Simulation summary

When a Cl atom (in C2H5Cl3Mo; bonded to Mo; accepting an H bond from O) of the adsorbed product of the step O-MoCl4* + BEt3 → O-MoEtCl3* + BEt2Cl (earlier: MoCl5 binds at O-H and loses Cl as HCl) on α-cristobalite SiO2(101) slab with single (Q3) silanols at a coverage of 4.9 nm⁻² (coverage 0.61 per nm²) is calculated with r2SCAN ΔSCF on r2SCAN+rVV10 geometries (remark: its lab check passed, but had no case like this; the product may have lower forms), the BE(Cl 2p3/2) relative to E_vac of the surface prior to adsorption (single-line experimental calibration) is 205.22 eV.

When a Cl atom (bonded to Ti, and to Hf of the surface) of intact adsorbed TiCl4 on amorphous HfO2 with a surface OH density of 6.7 nm⁻² (coverage 0.84 per nm²) is calculated with r2SCAN ΔSCF on r2SCAN+rVV10 geometries (remark: its lab check passed, but had no case like this; one small patch, and a learned potential made the glass; a bond of the surface opens), the BE(Cl 2p3/2) relative to E_vac of the surface prior to adsorption (single-line experimental calibration) is 203.17 eV.

When a Cl atom (bonded to W) of intact adsorbed WOCl4 on bare RuAl (110) substrate (coverage 1.00 per nm²) is calculated with r2SCAN ΔSCF on r2SCAN+rVV10 geometries (remark: its lab check passed, but had no case like this; at best metastable, as a reacted form is lower; a charge-transfer final state, so the main line may lie higher), the Cl 2p3/2 XPS peak position on a Fermi-referenced binding-energy scale calibrated with one measured line is 197.87 eV.

When a Cl atom (bonded to Hf, and to Ni of the surface; one of 2 alike) of intact adsorbed HfCl4 on pristine NiSi(010) in the Pnma setting with b as the smallest lattice parameter (coverage 0.89 per nm²) is calculated with PBEsol ΔSCF on r2SCAN+rVV10 geometries (remark: its lab check passed, but had no case like this; the thin slab distorts; the surface is metastable, as it has a lower form), the Cl 2p3/2 XPS peak position on a Fermi-referenced binding-energy scale calibrated with one measured line is 198.99 eV.

We ran r2SCAN ΔSCF on r2SCAN+rVV10 geometries on a Cl atom (bonded to Si of the surface) of reacted BCl3 (split into BCl2F (with F from the slab, with no bond to the surface) and Cl (on Si)) on Si(100)-(2×1), with one F on each dimer atom (coverage 0.85 per nm²) (remark: its lab check passed, but had no case like this; other products may be lower) and found that its BE(Cl 2p3/2) relative to E_vac of the surface prior to adsorption (single-line experimental calibration) is 205.17 eV.

When a Cl atom (in Cl2Ti; bonded to Ti, and to Ru of the surface; one of 2 alike) of the adsorbed product of the step TiCl3* → TiCl2* + Cl* (earlier: TiCl4 dissociates at its bond to Cl) on adsorbate-free Ru (0001) facet (coverage 0.99 per nm²) is calculated with r2SCAN ΔSCF on r2SCAN+rVV10 geometries (remark: its lab check passed, but had no case like this; the product may have lower forms), the Cl 2p3/2 XPS peak position on a Fermi-referenced binding-energy scale calibrated with one measured line is 198.66 eV.

When a Cl atom (in Cl3Hf; bonded to Hf, and to Al of the surface) of reacted HfCl4 (split into Cl3Hf (on Al and O) and Cl (on Al)) on Al2O3 (amorphous, bare surface) (coverage 0.90 per nm²) is calculated with HSE06 ΔSCF on r2SCAN+rVV10 geometries (remark: its lab check passed, but had no case like this; one small patch, and a learned potential made the glass; other products may be lower), the BE(Cl 2p3/2) relative to E_vac of the surface prior to adsorption (single-line experimental calibration) is 206.19 eV.

We ran PBEsol ΔSCF on r2SCAN+rVV10 geometries on a Cl atom (in BCl2; bonded to B) of reacted BCl3 (split into BCl2 (on Ir) and Cl (on Ir)) on adsorbate-free Ir (111) facet (coverage 0.98 per nm²) (remark: its lab check passed, but had no case like this; other products may be lower) and found that its Cl 2p3/2 XPS peak position on a Fermi-referenced binding-energy scale calibrated with one measured line is 199.18 eV.